First-principles data

At the r²SCAN+rVV10 level, the etch step (*Si)2(*SiBr)SiBr + F2(g) → (*Si)2SiBrF + *SiBrF (F2 breaking the Si-Si dimer bond) on Si(100)-2×1 with the dangling bond of every dimer atom saturated by one Br (1.18 nm² cell) shows a zero-point correction to the adsorption energy before reaction of 0 eV and a zero-point correction to the reaction energy (from the separated reactants to the product) of 0.08 eV.

At the r²SCAN+rVV10 level, the reaction O-TaCl3(OH)* + H2O → O-TaCl2(OH)2* + HCl (co-reactant's ligand exchange; following O-H* + TaCl5 → O-TaCl4* + HCl and then O-TaCl4* + H2O → O-TaCl3(OH)* + HCl; the grafted Ta is bonded to one O and one OH of the surface) on α-cristobalite SiO2(101) with 4.9 single silanols per nm² (1.63 nm² cell) (remark: includes a rearrangement of the surface) shows a zero-point correction to the adsorption energy before reaction of 0.14 eV.

At the r²SCAN+rVV10 level, the etch step HF(g) → F (on 1 Zr) + H (on 1 O), with the surface's Zr-F and Zr-F formed, and O-Zr and Zr-F parted (HF splitting its H-F bond, starting over Zr and O) on m-ZrO2(-111) with a fluorinated surface holding 18.0 F atoms per nm² (1.33 nm² cell) (remark: the surface is metastable, as it has a lower form) shows a zero-point correction to the adsorption energy before reaction of 0.08 eV and a zero-point correction to the reaction energy (from the separated reactants to the product) of 0.12 eV.

According to r²SCAN+rVV10, the reaction W(CO)6 → W(CO)5* + CO* (dissociative adsorption) on unpassivated TiN(100) surface (1.16 nm² cell) (remark: its electronic state is in doubt) has a zero-point correction to the adsorption energy before reaction of 0.00 eV and a zero-point correction to the reaction energy (from the separated reactants to the product) of 0.00 eV.

At the r²SCAN+rVV10 level, the reaction GaCl3(g) + NH2* → NH(GaCl2)* + HCl(g) (exchange with a surface group; the two bonds swap partners) at a surface In atom on InN(0001) surface with spectator H adatoms away from the reaction site (H on three top atoms in four, a neighbouring In bears H, 1.30 nm² cell) (remark: the surface rearranged as it relaxed) shows a zero-point correction to the adsorption energy before reaction of 0.04 eV.